- RP-phase Sr$_2$SnO$_4$, stress-free, space group P42/ncm, the ideal Ruddlesden-Popper cell's axes a ≤ b, single domain at 0 K and fixed strain: r²SCAN+rVV10 with PBEsol's Born charges and ε∞ static permittivity along a 16.3, static permittivity along b 16.3, static permittivity along c 11.1
- a (100) superlattice of anatase TiO2 and ZrO2, 1 and 1 cation planes in turn, stress-free, space group P21/m, the ideal anatase cell's axes, single domain at 0 K and fixed strain: r²SCAN+rVV10 with its own Born charges and ε∞ (remark: this method missed its lab check) static permittivity along a 21.5, static permittivity along b 36.8, static permittivity along c 17.9
- tin-alloyed rutile TiO$_2$ containing 3 Sn in place of Ti per 8 formula units, one quasi-random cell, stress-free, space group Imm2, the ideal rutile cell's axes a ≤ b, single domain at 0 K and fixed strain: r²SCAN+rVV10 with its own Born charges and ε∞ (remark: this method missed its lab check; functionals give different space groups; the cell is polar, so this may be a frozen ferroelectric's response; undoped rutile TiO2 comes out much too soft) static permittivity along a 46.7, static permittivity along b 46.7, static permittivity along c 40.3
- RP-phase Sr$_3$Sn$_2$O$_7$, stress-free, space group Cmc21, the ideal Ruddlesden-Popper cell's axes a ≤ b, single domain at 0 K and fixed strain: PBEsol (remark: not checked against measurements) static permittivity along a 17.7, static permittivity along b 17.7, static permittivity along c 13.2
- rutile SnO2, stress-free, space group P42/mnm, the ideal rutile cell's axes a ≤ b, single domain at 0 K and fixed strain: PBEsol (remark: the same calculation in r2SCAN+rVV10 missed its lab check; the gap is narrow, which makes responses unsure) static permittivity along a 13.5, static permittivity along b 13.5, static permittivity along c 10.4
- Ruddlesden-Popper Sr3Ti2O7 with 2 Hf for Ti in 2 formula units, lowest arrangement found, stress-free, space group Cc, the ideal Ruddlesden-Popper cell's axes a ≤ b, single domain at 0 K and fixed strain: r²SCAN+rVV10 with its own Born charges and ε∞ (remark: this method missed its lab check; the cell is polar, so this may be a frozen ferroelectric's response) static permittivity along a 75.0, static permittivity along b 75.0, static permittivity along c 18.8
- CaTiO$_3$ in its perovskite form, stress-free, space group Pnma, pseudocubic axes a ≤ b ≤ c, single domain at 0 K and fixed strain: r²SCAN+rVV10 with PBEsol's Born charges and ε∞ (remark: this method missed its lab check; a very soft mode makes the permittivity uncertain along one axis; functionals disagree over twofold along one direction; the soft mode is very sensitive to the pseudopotentials; r2SCAN+rVV10 overestimates undoped CaTiO3's permittivity) static permittivity along a 287, static permittivity along b 590, static permittivity along c 590
- LaErO$_3$ in its perovskite form, stress-free, space group Pnma, pseudocubic axes a ≤ b ≤ c, single domain at 0 K and fixed strain: PBEsol static permittivity along a 30.7, static permittivity along b 30.7, static permittivity along c 50.6
- anatase polymorph of GeO$_2$, stress-free, space group I41/amd, the ideal anatase cell's axes a ≤ b, single domain at 0 K and fixed strain: r²SCAN+rVV10 with PBEsol's Born charges and ε∞ (remark: this method missed its lab check) static permittivity along a 12.2, static permittivity along b 12.2, static permittivity along c 8.05
- rutile-type TiO$_2$, (100) film strained 25% of the way to the lattice of MoO2, space group Pnnm, the ideal rutile cell's axes, single domain at 0 K and fixed strain: r²SCAN+rVV10 with its own Born charges and ε∞ (remark: this method missed its lab check; undoped rutile TiO2 comes out much too soft) static permittivity along a 194, static permittivity along b 249, static permittivity along c 270
- Ruddlesden-Popper Ba4Sn3O10, stress-free, space group I4/mmm, the ideal Ruddlesden-Popper cell's axes a ≤ b, single domain at 0 K and fixed strain: r²SCAN+rVV10 with PBEsol's Born charges and ε∞ static permittivity along a 18.5, static permittivity along b 18.5, static permittivity along c 15.0
- SrTiO$_3$ perovskite (2 Gd_Sr + 1 Sr vacancy per 4 f.u.), lowest arrangement found, stress-free, space group Pm, pseudocubic axes a ≤ b ≤ c, single domain at 0 K and fixed strain: r²SCAN+rVV10 with its own Born charges and ε∞ (remark: this method missed its lab check; the cell is polar, so this may be a frozen ferroelectric's response; omits the quantum motion that keeps real SrTiO3 non-polar) static permittivity along a 53.5, static permittivity along b 34.6, static permittivity along c 85.5
- rock-salt BaO, stress-free, space group Fm-3m, pseudocubic axes a ≤ b ≤ c, single domain at 0 K and fixed strain: r²SCAN+rVV10 with its own Born charges and ε∞ (remark: the soft mode is very sensitive to the pseudopotentials) static permittivity along a 51.0, static permittivity along b 51.0, static permittivity along c 51.0
- DyAlO$_3$ in its perovskite form, stress-free, space group Pnma, pseudocubic axes a ≤ b ≤ c, single domain at 0 K and fixed strain: PBEsol static permittivity along a 16.3, static permittivity along b 16.9, static permittivity along c 16.9
- YAlO$_3$ in its perovskite form, stress-free, space group Pnma, pseudocubic axes a ≤ b ≤ c, single domain at 0 K and fixed strain: LDA static permittivity along a 15.8, static permittivity along b 16.3, static permittivity along c 16.3
- LaGaO$_3$ in its perovskite form, stress-free, space group Pnma, pseudocubic axes a ≤ b ≤ c, single domain at 0 K and fixed strain: PBEsol static permittivity along a 25.8, static permittivity along b 27.7, static permittivity along c 27.7